First-principles data

## In5GaSe5S in P3m1, neutral Se vacancy (site 3 of 5), 36-atom cell
PBE+D3(BJ) results
mean outward shift of the defect site's first shell of neighbours: -0.364 Å
largest shift of a host atom: 0.368 Å

## ordered Mg0.5Cd0.5S0.25Te0.75 in Pmm2, No. 25, v(Cd)⁰ center (next to 4 Te), 32 atoms/cell
r2SCAN results
mean outward shift of the defect site's first shell of neighbours: -0.262 Å
largest shift of a host atom: 0.307 Å

## CuAu-I ordered In0.5Ga0.5As in P-4m2, No. 115, In(Ga)⁰ center, 32 atoms/cell
r2SCAN results
mean outward shift of the defect site's first shell of neighbours: 0.142 Å
largest shift of a host atom: 0.142 Å

## TaSnSe4 in P-3m1, No. 164, v(Se)⁰ center (next to 3 Ta), 24 atoms/cell
r²SCAN+D3(BJ) results
mean outward shift of the defect site's first shell of neighbours: 0.428 Å
largest shift of a host atom: 0.486 Å

## Ta3CN2 in R32, No. 155, v(N)⁰ center, 24 atoms/cell
r2SCAN results
mean outward shift of the defect site's first shell of neighbours: 0.024 Å
largest shift of a host atom: 0.031 Å

## zinc-blende aluminium phosphide in F-43m, No. 216, Al(P)⁰ center, 54 atoms/cell
PBE results
mean outward shift of the defect site's first shell of neighbours: 0.151 Å
largest shift of a host atom: 0.151 Å

## In2GaAs2Sb in P3m1, No. 156, Sb(Ga)⁰ center (next to 3 As and 1 Sb), 36 atoms/cell
PBEsol results
mean outward shift of the defect site's first shell of neighbours: 0.223 Å
largest shift of a host atom: 0.311 Å

## Pt2Mo-type VNi2 in Immm, No. 71, neutral vanadium on the nickel site, 27 atoms/cell
r2SCAN results
mean outward shift of the defect site's first shell of neighbours: 0.012 Å
largest shift of a host atom: 0.157 Å

## W2Nb2C3 in I4/mmm, No. 139, v(C)⁰ center (next to 4 Nb and 2 W), 35 atoms/cell
PBEsol results
mean outward shift of the defect site's first shell of neighbours: -0.016 Å
largest shift of a host atom: 0.153 Å

## ordered TiSi0.5Ge0.5 in Pmmm, No. 47, v(Ge)⁰ center, 32 atoms/cell
PBE results
mean outward shift of the defect site's first shell of neighbours: -0.042 Å
largest shift of a host atom: 0.096 Å

## KLaTi2O6 in P4/mmm, No. 123, v(O)⁰ center (site 2 of 3), 40 atoms/cell
LDA results
mean outward shift of the defect site's first shell of neighbours: 0.232 Å
largest shift of a host atom: 0.232 Å

## Ga4TeSe3 in P3m1, neutral Te-on-Se antisite (site 3 of 3), 32-atom cell
PBE+D3(BJ) results
mean outward shift of the defect site's first shell of neighbours: 0.060 Å
largest shift of a host atom: 0.061 Å

## TiSnS3Se in P3m1, neutral S vacancy (site 1 of 3), under +1.6% of biaxial strain in the (0001) plane, 24-atom cell
PBE+D3(BJ) results
mean outward shift of the defect site's first shell of neighbours: -0.016 Å
largest shift of a host atom: 0.740 Å

## CdAs2 in I4122, neutral Cd vacancy, 24-atom cell
PBEsol results
mean outward shift of the defect site's first shell of neighbours: -0.059 Å
largest shift of a host atom: 0.074 Å

## Si4Ge3Sn in Pmm2, neutral Si vacancy (site 1 of 4), 32-atom cell
LDA results
mean outward shift of the defect site's first shell of neighbours: -0.260 Å
largest shift of a host atom: 0.335 Å

## Ge2Si5 in P1, No. 1, Ge(Si)⁰ center (site 9 of 10), 28 atoms/cell
PBEsol results
mean outward shift of the defect site's first shell of neighbours: 0.039 Å
largest shift of a host atom: 0.042 Å

## Sr2CaF6 in P-3m1, No. 164, v(Ca)⁰ center, 36 atoms/cell
LDA results
mean outward shift of the defect site's first shell of neighbours: 0.186 Å
largest shift of a host atom: 0.224 Å

## TaMoSSe3 in P3m1, neutral Mo vacancy, 24-atom cell
PBE+D3(BJ) results
mean outward shift of the defect site's first shell of neighbours: -0.027 Å
largest shift of a host atom: 0.048 Å

## ordered ZnS0.5Te0.5 in R3m, No. 160, Zn(Te)⁰ center, 28 atoms/cell
PBE results
mean outward shift of the defect site's first shell of neighbours: -0.162 Å
largest shift of a host atom: 0.363 Å

## lautite (CuAsS) in Pnma, No. 62, v(As)⁰ center, 24 atoms/cell
PBEsol results
mean outward shift of the defect site's first shell of neighbours: -0.037 Å
largest shift of a host atom: 0.484 Å

## ordered Sc0.75Al0.25N in P4/mmm, No. 123, v(N)⁰ center (next to 6 Sc), 32 atoms/cell
PBEsol results
mean outward shift of the defect site's first shell of neighbours: 0.053 Å
largest shift of a host atom: 0.059 Å

## In3Ga3PAs5 in P3m1, neutral In vacancy (site 3 of 3), 36-atom cell
PBE results
mean outward shift of the defect site's first shell of neighbours: -0.395 Å
largest shift of a host atom: 0.450 Å

## ordered InP0.5As0.5 in R3m, No. 160, P(As)⁰ center, 28 atoms/cell
PBE results
mean outward shift of the defect site's first shell of neighbours: -0.067 Å
largest shift of a host atom: 0.068 Å

## Zr2Ir in I4/mcm, No. 140, Zr(Ir)⁰ center, 24 atoms/cell
r2SCAN results
mean outward shift of the defect site's first shell of neighbours: 0.076 Å
largest shift of a host atom: 0.089 Å